Computed values

antipolar Pbca ZrO2 (100) slab in vacuum (6 cation layers), indexed in a 10.1 × 5.3 × 5.1 Å basis, double-sided replacement of oxygen with NH, 2 per side per 27 Å² cell by one-shot HSE06 on r2SCAN+rVV10 orbitals and geometries (remark: this method missed its lab check; sensitive to the arrangement of H; the k-mesh can miss a band edge) => ionization energy from the bulk VBM averaged over both surfaces 7.05 eV
zinc-blende Si0.5Ge0.5, S_Si defect, chemically ordered alloy, defect charge +2 by r2SCAN (remark: such values missed their lab check; one k-point can split like atoms by about 0.3 eV; the frozen core may make Si's shifts 10 to 20% too large) => Si 2p binding-energy shift from the defect-free crystal in the initial-state approximation (average of 9 atoms 3.9 Å from the defect center) 0.54 eV, Si 2p binding-energy shift from the defect-free crystal in the initial-state approximation (average of 3 atoms 4.0 Å from the defect center) 0.55 eV
CH2CCCHCHCHCO adsorbed on Rh(211) by rev-vdW-DF2 => q_ads (Bader) -0.81 e, Δφ on adsorption at 1.07 nm² per adsorbate -0.46 eV, largest harmonic frequency of the adsorbed species 3066 cm^-1
clean Pt(111), reaction HfCl4 → HfCl3* + Cl* at a full inhibitor layer of acetic acid (bound by AcOH → C2H3O2* + ½ H2; 7.2 per nm²), 1.67 nm² slab cell, gas phase at 10 Pa by transition-state theory on optB88-vdW//r2SCAN+rVV10 (remark: not checked against measurements; a higher saddle may lie on the way; from a constrained structure, not a true saddle; includes a rearrangement of the surface; the inhibitors move aside, over an unknown barrier; the top may be a constrained point on the way into the layer; with estimated vibrations) => log10 of the net turnover frequency in s⁻¹ at 150 °C, neglecting competing reactions -3.0, log10 of the net turnover frequency in s⁻¹ at 250 °C, neglecting competing reactions -2.5, log10 of the net turnover frequency in s⁻¹ at 350 °C, neglecting competing reactions -2.2
monoclinic HfO2, O_i-Ti_Hf, charge +2, atom: Ti with 8 O at 1.92 to 2.24 Å, part of the defect by r2SCAN ΔSCF (remark: such values missed their lab check, which had only other elements) => ΔEB(Ti 2p) relative to Ti_Hf (q = 0) 0.62 eV, Ti 2p BE shift due to initial-state effects, relative to the Ti-on-Hf defect at q = 0 0.72 eV, final-state contribution to the Ti 2p core-level shift relative to Ti on the Hf site in charge state 0 -0.10 eV
the gas-phase ion-pair formation e⁻ + AlMe2(NHMe) → AlMe(NHMe)⁺ + CH3⁻ + e⁻ by CCSD(T)//ωB97X-D3(BJ) (remark: not checked against measurements) => 0 K thermochemical threshold energy 9.85 eV
TiO2 (anatase, 16 f.u.) with 2 of the Ti sites occupied by Nd and 1 of the O sites vacant, minimum-energy configuration among those examined, symmetry P1, at zero applied stress, ideal anatase axes ordered a ≤ b by PBEsol on r2SCAN+rVV10 geometries (remark: this method missed its lab check) => ε∞ along a 5.81, clamped-ion permittivity along the b axis 6.07, cc component of the high-frequency dielectric tensor ε∞ 5.50
the aqueous cleavage of the In-N bond of InCl2(H2O)-NH2 (a cluster model of InN) by HCl, 3 further explicit waters, etchant at 1 mol/L, its parts already together, a path on which the metal first binds the new group by r2SCAN-D4/SMD//B3LYP-D4 (remark: this method missed its lab check; the change with temperature is unreliable; the metal has fewer neighbors than in many solids, so may react far more easily than its film; the metal may hold too few waters; ωB97M-V's barriers on metals are below measured ones) => log10 of the Eyring rate constant per bond (s⁻¹) at 80 °C and 1 M preassociated etchant 5.6